Simulation summary

r²SCAN on HSE06 geometries run on 4H-silicon carbide, Mg_Si–B_Si, 4H polytype, charge -1, spin 1, on the quasi-cubic site of Si and the quasi-cubic site of Si, about C1 symmetry, nucleus: C with 1 B at 1.78 Å and 3 Si at 1.88 to 1.90 Å, 2.63 Å from the atom with the most spin (remark: the ground state is unsure) finished: Voronoi spin population of the atom = 0.103 electrons
r²SCAN on HSE06 geometries run on monoclinic HfO2 (P21/c), W on Hf's site next to Zr on Hf's site, charge +1, spin 1/2, about C1 symmetry, nucleus: Hf with 7 O at 2.03 to 2.24 Å, 3.3 Å from the atom with the most spin finished: Voronoi spin population of the atom = 0.001 electrons